Computed values

We ran DFT (r2SCAN) on TaNbRu₃ in Cmcm and found that its average distance from Nb to its 8 nearest neighbors is 2.688 angstrom.